Simulation summary

optPBE-vdW gives Hf5Te4 in I4/m a density of states within about 0.4 eV of the Fermi level of 0.592 states/eV per atom. AM05 predicts that Ti2WAl in Fm-3m (remark: doubtful: it includes the strain energy of another functional's geometry) has an energy of formation of -0.2 eV per atom. HSE06 gives a mercury-on-silver substitution (Hg_Ag) in Cr2AgS4 in I41/amd (1/4 substitution) a density of states within about 0.4 eV of the Fermi level of 0.247 states/eV per atom, a spin polarisation near the Fermi level of 51.00 %, a net spin moment of the cell of 21.43 μB and a largest spin moment on one atom of 2.917 μB. HSE06 gives NiRe2O8 in P-3m1 (remark: doubtful: it includes the strain energy of another functional's geometry) an energy of formation of -1.5 eV per atom.